Compound  Symmetry  Theory  Formation energy [eV/atom]
NbMoGe2  No. 44  r²SCAN  -0.1
ZrGe2C3  No. 44  LDA  0.4